transition-state theory on optB88-vdW//r2SCAN+rVV10 predicts that RuO4 adsorbed on a full inhibitor layer of (dimethylamino)dimethyl(octyl)silane (bound by SiMe2(nOct)(NMe2) → SiC12H28N* + ½ H2; 1.9 per nm²) on clean Ru(0001) surface (1.57 nm² supercell, gas pressure 10 Pa) (remark: not checked against measurements; the adsorbed precursor is ionized, so this holds only at about one per cell; the inhibitors move aside, over an unknown barrier; with estimated vibrations) has a log10 of the equilibrium fractional coverage of the molecular (non-dissociated) precursor state at 250 °C, ignoring its reactions of -0.1.

transition-state theory on r2SCAN+rVV10 gives the reaction Cu(dmap)2 → Cu(dmap)* + dmap* (Cu(dmap)2 = bis(1-dimethylamino-2-propoxo)copper) at a full inhibitor layer of aniline (bound by aniline → C6H6N* + ½ H2; 4.5 per nm²) on clean (100) surface of TiN (1.78 nm² supercell, gas pressure 10 Pa) (remark: not checked against measurements; a surface atom is drawn up, over an unknown barrier; from a constrained structure, not a true saddle; with estimated vibrations) a log10 of the reactive uptake coefficient at 250 °C of -45.2.

transition-state theory on optB88-vdW//r2SCAN+rVV10 gives the reaction Ru(EtCp)(NC4H4) → Ru(NC4H4)* + EtCp* (Ru(EtCp)(NC4H4) = (ethylcyclopentadienyl)(pyrrolyl)ruthenium) on clean Pt(111) surface (1.07 nm² supercell, gas pressure 10 Pa) (remark: r2SCAN+rVV10 missed its lab check on sticking probabilities; a lower, reacted state exists; crowded by its periodic images; its electronic state is in doubt; with estimated vibrations) a log10 of the site-normalised net rate (s⁻¹) at 150 °C, parallel reactions not considered of 2.7, a log10 of the site-normalised net rate (s⁻¹) at 250 °C, parallel reactions not considered of 3.1, a log10 of the site-normalised net rate (s⁻¹) at 350 °C, parallel reactions not considered of 2.6 and a log10 of the site-normalised net rate (s⁻¹) at 450 °C, parallel reactions not considered of 1.8.

transition-state theory on optB88-vdW//r2SCAN+rVV10 gives WF6 adsorbed on a full inhibitor layer of acetic acid (bound by AcOH → C2H3O2* + ½ H2; 7.4 per nm²), less one molecule per cell, on clean W(110) surface (1.48 nm² surface unit cell) (remark: not checked against measurements; the adsorbed precursor is ionized, so this holds only at about one per cell; with estimated vibrations) an Arrhenius activation energy for molecular desorption (400 °C) of 0.99 eV, a log10[k_des,mol (s⁻¹)] at 250 °C of 5.9, a log10[k_des,mol (s⁻¹)] at 400 °C of 8.0 and a log10[k_des,mol (s⁻¹)] at 550 °C of 9.4.

transition-state theory on rev-vdW-DF2//r2SCAN+rVV10 predicts that tricarbonyl(trimethylenemethane)ruthenium adsorbed on a full inhibitor layer of 1,3-diisopropylimidazol-2-ylidene (bound by IiPr → IiPr*; 1.3 per nm²), less one molecule per cell, on clean Cu(111) surface (1.48 nm² supercell, gas pressure 10 Pa) (remark: not checked against measurements; with estimated vibrations) has a log10 of the equilibrium fractional coverage of the molecular (non-dissociated) precursor state at 250 °C, ignoring its reactions of -9.0.

transition-state theory on rev-vdW-DF2//r2SCAN+rVV10 predicts that the reaction Ru(C5H5)* + H2 → RuH* + CpH on AlN(0001), with NH2 on three in four of the top Al atoms and NH3 on the rest, carrying the product of N-H* + RuCp2 → N-Ru(C5H5)* + CpH (1.00 nm² supercell, gas pressure 10 Pa) (remark: not checked against measurements; a structure isn't fully relaxed; an approximate top, which may be no true saddle; the polar slab has an unscreened field; the product can fall back, so it assumes a further step that takes 1 s; the reference surface relaxed to a lower form; the saddle covers only part of the step) has a log10 of the site-normalised net rate (s⁻¹) at 150 °C, parallel reactions not considered of -24.6, a log10 of the site-normalised net rate (s⁻¹) at 250 °C, parallel reactions not considered of -22.0, a log10 of the site-normalised net rate (s⁻¹) at 350 °C, parallel reactions not considered of -19.7 and a log10 of the site-normalised net rate (s⁻¹) at 450 °C, parallel reactions not considered of -16.2.

r2SCAN+rVV10 gives tetrakis(dimethylamido)hafnium adsorbed on a full inhibitor layer of aniline (bound by aniline + OH* → C6H6N* + H2O; 4.9 per nm²), less one molecule per cell, on hydroxylated w-ZnO(0001) with 5.6 bridging OH nm⁻² (1.44 nm² surface unit cell) (remark: the polar slab has an unscreened field) a closest Hf···H contact, Hf of the molecule to H of an inhibitor of 3.20 Å, a z-position of the precursor Hf relative to the top heavy atom of the undisturbed layer of 3.2 Å and a Bader net charge of the adsorbate of 0.01 e.

r2SCAN+rVV10 gives the reaction Ru(dmbd)(CO)3 → Ru(dmbd)(CO)2* + CO (Ru(dmbd)(CO)3 = tricarbonyl(2,3-dimethylbutadiene)ruthenium) on amorphous Si3N4 with 4.3 F and 4.3 NH per nm² (1.16 nm² cell) (remark: an unconfirmed saddle; one patch of a glass that a learned potential made; the slab has a lower form) a lower bound on the saddle-point imaginary frequency of 29 cm-1 and a zero-point correction to the activation energy measured from the separated reactants of -0.03 eV.

rev-vdW-DF2//r2SCAN+rVV10 gives the reaction Ge-H* + MoOCl4 → Ge-MoOCl3* + HCl on Si0.5Ge0.5(100), with OH on each dimer's Si and H on its Ge, on alternate sides of the row (1.22 nm² cell) (remark: not checked against measurements; one random arrangement of the alloy) a reaction energy from the separated reactants to the adsorbed products of -0.87 eV, an overall reaction energy, separated reactants to separated products of -0.87 eV and a desorption energy E_des of the gas-phase product of 0.00 eV.

HSE06-D3(BJ)//r2SCAN+rVV10 predicts that the reaction Ge-H* + Hf(NMe2)4 → Ge-NMe2* + HfH(NMe2)3 (Hf(NMe2)4 = tetrakis(dimethylamido)hafnium) on Ge(100)-2×1:H, with a single H on every dimer atom (1.28 nm² surface unit cell) (remark: not checked against measurements) has a reaction energy from the separated reactants to the adsorbed products of -0.10 eV, an overall reaction energy, separated reactants to separated products of 0.77 eV and a desorption energy E_des of the gas-phase product of 0.87 eV.

transition-state theory on rev-vdW-DF2//r2SCAN+rVV10 predicts that the reaction Hacac → acac* + H* (by O-H scission, with the H going to the surface's N; Hacac = acetylacetone (enol)) on bare TaN(100) (cubic, distorted) (1.54 nm² supercell, gas pressure 10 Pa) (remark: this method missed its lab check on sticking probabilities; a lower path may exist; a structure isn't fully relaxed; its electronic state is in doubt; the ideal slab's distortion is peculiar to this cell) has an activation energy for reaction out of the adsorbed state from the Arrhenius equation at 250 °C of 1.32 eV, a base-10 logarithm of the unimolecular rate constant from the adsorbed state in s⁻¹ at 250 °C of 0.4, a common logarithm of the rate coefficient for the reverse process (per second) at 250 °C of 1.0 and a log10(r_fwd / s⁻¹) per site at 250 °C, reverse reaction neglected of 0.4.

transition-state theory on HSE06-D3(BJ)//r2SCAN+rVV10 predicts that bis(cyclopentadienyl)ruthenium adsorbed on α-cristobalite SiO2(101) surface with 4.9 NH2 groups per nm² (1.63 nm² supercell, gas pressure 10 Pa) (remark: not checked against measurements; the slab has a lower form; the surface is metastable, as it has a lower form) has a log10 of the equilibrium fractional coverage of the molecular (non-dissociated) precursor state at 250 °C, ignoring its reactions of -5.2.